First-principles data

crystal  space group  system  functional  remark  result
low-density a-InGaZnO4 (ρ = 4.75 g/cm³)  -  In atom (bonded to 5 O; to 6 O without the defect; 2.52 Å from the defect) at an O vacancy (charge 0; the missing O was bonded to 3 In and 1 Ga; nearest metals In at 2.0 Å, Ga at 2.0 Å, In at 2.2 Å, In at 2.5 Å and Zn at 3.5 Å)  LAK on r2SCAN geometries  such values missed their lab check, which had only other elements; a learned potential made the glass  quadrupole coupling C_Q of ¹¹⁵In 120 MHz
a-SiO2 with an OH site density of 4.1 sites/nm²  -  reaction O-H* + MoCl5 → O-MoCl4* + HCl at a full inhibitor layer of (3-aminopropyl)triethoxysilane (bound by APTES + H* → SiC7H18NO2* + C2H6O; 1.4 per nm²), surface cell area 1.45 nm², p = 10 Pa  transition-state theory on rev-vdW-DF2//r2SCAN+rVV10  not checked against measurements; an unconfirmed saddle; one patch of a glass that a learned potential made; the separated products may be too high; the slab has a lower form; with estimated vibrations  log10 of the net rate per site in s⁻¹, ignoring competing reactions (250 °C) -4.6; log10 of the net rate per site in s⁻¹, ignoring competing reactions (400 °C) -3.9; log10 of the net rate per site in s⁻¹, ignoring competing reactions (550 °C) -3.4
wurtzite BeO  #186  substitutional carbon impurity at the beryllium site (CBe), atoms exchanged with reservoirs of the pure elements  HSE  not checked against measurements  formation energy with Fermi level at valence band top (charge -4) 36.92 eV
the reaction Ta(N(CH3)2)5(g) + 3 Al(CH3)3(g) → Al3Ta(s) + 5 CH3NCH2(g) + 2 C2H6(g) + 5 CH4(g)  -  -  optB88-vdW//rev-vdW-DF2  this method missed its lab check, putting depositions too far uphill  electronic reaction energy 1.89 eV; reaction free energy with each gas at 1 bar (200 °C) -3.05 eV; reaction free energy with each gas at 1 bar (300 °C) -4.02 eV; reaction free energy with each gas at 1 bar (400 °C) -4.96 eV
monoclinic HfO2  -  carbon at an interstitial site (C_i), charge +1, C1 symmetry, local vibrational mode: the highest of 2  r²SCAN  its lab check passed, but had no case like this  isotope shift of the harmonic wavenumber (¹³C in place of ¹²C at the defect's C) -27.3 cm-1
gas-phase dissociative ionization e⁻ + MoF5(SMe) → MoF4(SMe) + F⁺ + 2 e⁻  -  -  B2GP-PLYP-D3(BJ)//ωB97X-D3(BJ)  not checked against measurements  thermochemical threshold energy at 0 K 20.59 eV
CO on W(110) precovered with 0.5 ML O in threefold hollow sites, (2×1) cell  -  undissociated, 0.88 molecules/nm²  RPBE  -  shortest bond from adsorbate C to surface W 2.04 Å
Cu substituting for one Si atom 4.2 Å beneath the Ru/Si-terminated (110) surface of CsCl-type RuSi  -  -  RPBE on rescaled rev-vdW-DF2 geometries  the same calculation in rev-vdW-DF2 missed its lab check on pure metals  substitution energy (Cu taken from solid Cu, Si returned to solid Si) 1.39 eV
β-Si3N4  -  iridium at an interstitial site (Ir_i), energetically preferred configuration in each charge state  HSE  not checked against measurements  lowest principal value of the elastic dipole (positive if it expands the crystal) (charge -1, Fermi level at the valence band top) -6.4 eV; middle principal value of the elastic dipole (positive if it expands the crystal) (charge -1, Fermi level at the valence band top) 13.2 eV; highest principal value of the elastic dipole (positive if it expands the crystal) (charge -1, Fermi level at the valence band top) 15.9 eV
organosilicate glass (SiCOH) with CH3/Si = 1 (Si22C22O33H66 model)  -  one CO2 molecule, one amorphous cell, at the diffusion path's bottleneck, nearest atom 1.25 Å from its center in the gas-free matrix, minimum penetrant–matrix distance O–H 2.51 Å  r2SCAN+rVV10  not checked against measurements; the glass is a bond-switching model; the gas only turns or shifts at the saddle; one of the path's saddles is unconfirmed, so the barrier may be too low  barrier to permeation (highest point of the easiest path through the glass, relative to the free gas) 0.01 eV; barrier to diffusion (highest point of the easiest path through the glass, relative to the lowest site) 0.41 eV; zero-point correction to the barrier to permeation 0.02 eV
amorphous WO3, OH coverage 4.1 nm⁻² (native WOx model)  -  H2O adsorbed on a full inhibitor layer of butanethiol (bound by BuSH + OH* → C4H9S* + H2O; 4.1 per nm²), 1.46 nm² periodic slab model  transition-state theory on ωB97M-V//r2SCAN+rVV10  r2SCAN+rVV10 missed its lab check on layers' densities and losses; one patch of a glass that a learned potential made  Arrhenius activation energy of molecular desorption (250 °C) 0.35 eV; log10 of the rate constant of molecular desorption in s⁻¹ (150 °C) 10.7; log10 of the rate constant of molecular desorption in s⁻¹ (250 °C) 11.5; log10 of the rate constant of molecular desorption in s⁻¹ (350 °C) 12.0; log10 of the rate constant of molecular desorption in s⁻¹ (450 °C) 12.3
Σ9 (110) twist grain boundary in bcc Mo  -  -  RPBE  not checked against measurements  work of separation 4.21 J/m²
B at the (11-21)[1-100] symmetric tilt grain boundary in hcp Ru  -  interstitial, 4.77 solute atoms per nm²  LAK + Landauer transport  the same calculation in r2SCAN missed its lab check on pure metals' clean boundaries; may not be converged  specific resistance added to the clean boundary's 0.266 fΩ m²; specific resistance 0.664 fΩ m²; mean electron reflection probability 51.1 %; Landauer conductance per area 0.7695 ×10¹⁵ S/m²
W adatom on a free-standing 1T-PtS2 monolayer containing a single top-layer S vacancy  -  -  r2SCAN+rVV10  this method missed its lab check  energy relative to the free atom (at the transition state for passing through) -2.44 eV; energy relative to bulk W (at the transition state for passing through) 5.92 eV
Ta  #229  S substituting for Ta at the unstable stacking fault for 1/2[1-11] slip on (110)  PBEsol on r2SCAN geometries  not checked against measurements; a lower structure may be missing  segregation energy (on the site nearest the fault plane, negative if bound) -0.717 eV
an isolated pair of neutral Rb and Xe atoms  -  lowest electronic state found, the interaction energy over the bare nuclei's repulsion  scalar-relativistic r2SCAN  not checked against measurements  screening function (0.3 Å apart) 0.121; screening function (0.35 Å apart) 0.0962; screening function (0.4 Å apart) 0.0756; screening function (0.45 Å apart) 0.0606; screening function (0.5 Å apart) 0.0498; screening function (0.6 Å apart) 0.0349
silicon dangling bond backed by two Si and one O near the interface of SiO2 on Si0.75Ge0.25(001) biaxially strained to Si  -  0.7 Å into the Si0.75Ge0.25 from interface 2, total charge 0, reaction: Si-H + H′2 → Si-H′ + HH′  r²SCAN  one path at one site in one model; the products have a lower arrangement; the same calculation in HSE06 missed its lab check  reverse barrier 1.34 eV; reaction energy (final less initial state) 0.14 eV
gas-phase reaction MoOF4 + Si(NH2)4 → MoO(NHSi(NH2)3)F3 + HF  -  second reactant: a molecular model of an amino group; surface modeled: silicon nitride  PBE0-D3(BJ)//ωB97X-D3(BJ)  not checked against measurements; part of the path wasn't followed, so the barrier may be higher  activation enthalpy at 298 K (from separated reactants, singlet path) 13.6 kJ/mol
t-ZrO2  -  boron at an interstitial site (B_i), atoms exchanged with reservoirs of the pure elements  r2SCAN with HSE06 band edges  a lower state may be missing; not checked against measurements  formation energy with Fermi level in mid gap -1.31 eV; most stable charge with Fermi level in mid gap 3 e
H-covered 4H-SiC(0001)  -  band of the Si-H stretch of SiH bonded to three C (one mode per cell) at the reacting site before the step SiH3(g) + H* → SiH4(g) (at a surface Si atom), slab model with a cell area of 1.0 nm²  rev-vdW-DF2  -  mean length of the stretching bonds 1.503 Å
reaction Co(acac)3(g) + SiCl4(g) + 7/2 H2(g) → CoSi(s) + 6 C2H4(g) + 3 CO2(g) + 4 HCl(g)  -  acac: acetylacetonate  ωB97M(2) with measured sublimation enthalpies and rev-vdW-DF2's formation energy of the solid  the same calculation in ωB97M-V missed its lab check  reaction enthalpy at 298 K 5.58 eV
bare Cu(111)  -  reaction Hf(NMe2)4 → C8H23HfN4* + H* (by C-H scission; Hf(NMe2)4 = tetrakis(dimethylamido)hafnium) at a full inhibitor layer of pivalic acid (bound by tBuCOOH → C5H9O2* + ½ H2; 3.4 per nm²), 1.48 nm² cell  optB88-vdW//r2SCAN+rVV10  not checked against measurements; a product has no bond to the surface, and might desorb; the inhibitors move aside, over an unknown barrier  reaction energy (from the separated reactants to the adsorbed products) 0.45 eV
dissociation of CFBr2I into CFBrI and Br in the gas phase  -  -  B2GP-PLYP-D3(BJ)//ωB97X-D3(BJ)  not checked against measurements  bond dissociation energy at 0 K 2.44 eV
ML HfSe2 atop polar ML CuInP2Se6  -  √3×√3 on 1×1, 30° twist, polar layer lattice-matched by strain, its polarization P directed away from HfSe2, contact at its Cu-free surface  HSE06 on r2SCAN+rVV10 geometries  not checked against measurements  valence band maximum relative to the vacuum above (at Γ in the supercell's folded zone) -6.108 eV; share of the valence band maximum on layer 1 from the bottom 0.00 %; share of the valence band maximum on layer 2 from the bottom 100 %; conduction band minimum relative to the vacuum above (at M in the supercell's folded zone) -4.827 eV; share of the conduction band minimum on layer 1 from the bottom 1 %; share of the conduction band minimum on layer 2 from the bottom 99 %